Computed values

HfV2SSe5 (space group P3m1, #156), same cell size and shape as HfZr2SSe5 by PBEsol+DMFT → largest lasting moment of a d shell in the paramagnet 1.376 μB, largest instantaneous moment of a d shell 2.099 μB, mass enhancement of the quasiparticles 2.392
NbRuCoTi (space group F-43m, #216) by PBEsol+DMFT (remark: not the ground state) → largest lasting moment of a d shell in the paramagnet 0.896 μB, largest instantaneous moment of a d shell 1.746 μB, mass enhancement of the quasiparticles 2.259
Mn2Pd3Au3 (space group Pmmm, #47) by PBEsol+DMFT → largest lasting moment of a d shell in the paramagnet 4.083 μB, largest instantaneous moment of a d shell 4.157 μB
D022 VPt3 (space group I4/mmm), -2.4% biaxial strain in the (001) plane by PBEsol+DMFT → largest lasting moment of a d shell in the paramagnet 0.579 μB, largest instantaneous moment of a d shell 1.943 μB, mass enhancement of the quasiparticles 1.377
Pt2Fe5Pd3 (space group P2/m, #10) by PBEsol+DMFT → largest lasting moment of a d shell in the paramagnet 2.720 μB, largest instantaneous moment of a d shell 2.883 μB
CaLaCo4Ge4 (space group P4/mmm, #123) by PBEsol+DMFT → largest lasting moment of a d shell in the paramagnet 0.188 μB, largest instantaneous moment of a d shell 1.410 μB, mass enhancement of the quasiparticles 1.287
W3MoN4 (space group Pmm2) by PBEsol+DMFT → largest lasting moment of a d shell in the paramagnet 0.084 μB, largest instantaneous moment of a d shell 1.715 μB, mass enhancement of the quasiparticles 1.045
Na3Mn2AsO6 (space group C2/m, #12), same cell size and shape as Na3Mn2SbO6 by PBEsol+DMFT → largest lasting moment of a d shell in the paramagnet 4.857 μB, largest instantaneous moment of a d shell 4.871 μB
NbMo2C2 (space group R-3m, #166) by PBEsol+DMFT → largest lasting moment of a d shell in the paramagnet 0.127 μB, largest instantaneous moment of a d shell 1.755 μB, mass enhancement of the quasiparticles 1.106
BiVF6 (space group R-3, #148) by PBEsol+DMFT → largest lasting moment of a d shell in the paramagnet 1.967 μB, largest instantaneous moment of a d shell 2.080 μB
Y4Rh3Pt (space group P4/mmm, #123) by PBEsol+DMFT → largest lasting moment of a d shell in the paramagnet 0.067 μB, largest instantaneous moment of a d shell 1.179 μB, mass enhancement of the quasiparticles 1.062
FeBi2F8 (space group C2/m, #12), (001)-plane biaxial strain: +0.5% by PBEsol+DMFT → largest lasting moment of a d shell in the paramagnet 3.920 μB, largest instantaneous moment of a d shell 3.930 μB
copper aluminate spinel, +0.5% [001] uniaxial strain by PBEsol+DMFT → largest lasting moment of a d shell in the paramagnet 0.946 μB, largest instantaneous moment of a d shell 0.975 μB
Co3GaAl2 (space group P4/mmm) by PBEsol+DMFT → largest lasting moment of a d shell in the paramagnet 0.181 μB, largest instantaneous moment of a d shell 1.342 μB, mass enhancement of the quasiparticles 1.413
Fe3PtPdNi7 (space group Pmmm, #47) by PBEsol+DMFT → largest lasting moment of a d shell in the paramagnet 2.642 μB, largest instantaneous moment of a d shell 2.833 μB
Sc2TiZnN (space group P4/mmm, #123), -3% [001] uniaxial strain by PBEsol+DMFT → largest lasting moment of a d shell in the paramagnet 0.232 μB, largest instantaneous moment of a d shell 1.614 μB, mass enhancement of the quasiparticles 1.165